Calculated properties

formula & space group & case & functional & remark & result & observed \\
\hline
tetragonal ScSbO$_{4}$ & I4$_{1}$md & neutral Sc$_{\mathrm{Sb}}$, 24-atom cell, from the pure elements & MS-B86bl & doubtful: it includes the strain energy of another functional's geometry & E$_{f}$ -1.9 eV & - \\
SrCoGe2O6 & C2/c & (001) surface, 5.3 Å film & GGA-PBEsol & - & surface energy per unit area 0.9 J m⁻² & - \\
tetragonal Rh$_{4}$PdAl$_{5}$ (110) surface & P4/mmm & 4.2 Å film & rev-vdW-DF2 & - & work function 5.0 eV & - \\
chalcopyrite CdSiAs$_{2}$ & - & - & HSEsol & - & calculated maximum gap around the Fermi energy 1.594 eV; calculated energy separation between the highest filled and lowest empty states 1.594 eV & band gap = 1.6 eV (chalcopyrite, 298 K) \\